Calculations on GeS2 (Fdd2) with DD-RSH-CAM yield a calculated band gap E_g of 4.63 eV. Measurements on GeS2 (phase not stated) find a band gap of 3.4 eV.

Calculations on CaCN2 (P63/mmc) with HSE06 hybrid DFT yield a calculated band gap E_g of 4.81 eV.

Calculations on As2O2Se (I4/mmm) with HSE06 hybrid DFT (remark: doubtful) yield a calculated band gap E_g of 0.21 eV.

With r2SCAN meta-GGA, we obtain for La2MoWN6 (Pm) a calculated band gap E_g of 0.74 eV.

With HSE06 hybrid DFT, we obtain for Nb3Fe2Pd (P4/mmm) a calculated band gap E_g of 0.00 eV.

With DFT-LDA, we obtain for CdIn2SiP4 (I-42m) a calculated band gap E_g of 1.27 eV.

With HISS, we obtain for Tl2H2I3Br (Fmm2) (-0.5% biaxial strain in the (001) plane) a calculated band gap E_g of 2.91 eV.

Calculations on Sr3Bi2Se6 (R-3m) (-1.5% uniaxial strain along [1-100]) with HSE06+D3(BJ) yield a calculated band gap E_g of 1.32 eV.

With HSE06 hybrid DFT, we obtain for KRbAg2Se2 (P4mm) a calculated band gap E_g of 1.35 eV.

With HSE06 hybrid DFT, we obtain for CaRuAs (P-6m2) a calculated band gap E_g of 0.00 eV.

Calculations on Hg3Zn4Se7 (R3) (fixed Cd3Zn4Se7 cell) with HSE06 hybrid DFT yield a calculated band gap E_g of 1.15 eV.

With HSE12, we obtain for TaZnAg (P4/nmm) a calculated band gap E_g of 0.00 eV.

With HSE06 hybrid DFT, we obtain for WRu2Ga (P4/mmm) a calculated band gap E_g of 0.00 eV.

Calculations on Cs2Sr2PBi (P4mm) ((100) in-plane biaxial strain of +3%) with HSE06 hybrid DFT yield a calculated band gap E_g of 1.29 eV.

With rVV10, we obtain for Sn2GeSiO6 (R3) a calculated band gap E_g of 1.95 eV.

With r2SCAN meta-GGA, we obtain for AlIn3P3As (Pm) a calculated band gap E_g of 1.29 eV.

With v2-sregTM, we obtain for Al2CS (P-4m2) (shear strain of +6.75% between the [001] and [110] directions) a calculated band gap E_g of 0.36 eV.

Calculations on FrRb3Te2 (P-4m2) with HSE03 yield a calculated band gap E_g of 2.15 eV.

Calculations on BeCd2O3 (Imm2) (-2.4% biaxial (001) strain at constant perpendicular cell length) with MS1 yield a calculated band gap E_g of 0.84 eV.

With DFT-LDA, we obtain for Hf4InC2As (P-6m2) a calculated band gap E_g of 0.00 eV.

Calculations on Cs3AuBr2 (I4/mmm) (fixed Cs3AuI2 cell) with PBEsol+D3 yield a calculated band gap E_g of 2.79 eV.

Calculations on TiGeTe (P4/nmm) with vdW-DF3-opt2 (remark: doubtful: it relaxed to a cell whose proportions differ from the given one's by over 8%) yield a calculated band gap E_g of 0.00 eV.

Calculations on Sr3CaSe8 (P2) (uniaxially strained by +1.6% along [001]) with HSE06 hybrid DFT yield a calculated band gap E_g of 1.45 eV.

Calculations on PtAg (P-6m2) with MS2 yield a calculated band gap E_g of 0.00 eV.